Simulation summary

| crystal | symmetry | case | theory | maximum atom-resolved spin moment [Bohr magnetons] |
|---|---|---|---|---|
| Tl2LiMnH6 | P-3m1 | - | rSCAN | 2.059 |
| tetragonal CoNa3O2 | P42/mnm, no. 136 | (1 0 0)-oriented surface, t_film = 9.3 Å | PBEsol | 1.627 |